Calculated properties

HSE06 gives a neutral missing Bi atom in Ca4PtBiO in I4mm, no. 107 (35-atom cell, from the pure elements) (remark: doubtful: it includes the strain energy of another functional's geometry) a formation energy of 2.96 eV.

PBEsol predicts that a neutral H interstitial in K2RuF2Cl4 in C2/m (36-atom cell, from the pure elements) has a formation energy of 2.22 eV.

PET-OMat-S (machine-learned potential) predicts that a neutral Nb-on-Al antisite (site 1 of 3) in Nb2MoAl3N6 in P3m1 (48-atom cell, from the pure elements) has a formation energy of 1.29 eV.

r2SCAN+rVV10 gives neutral interstitial O in V5B2Ge in I4/mcm, no. 140 (32-atom cell, from the pure elements) (remark: doubtful: it includes the strain energy of another functional's geometry) a formation energy of -2.92 eV.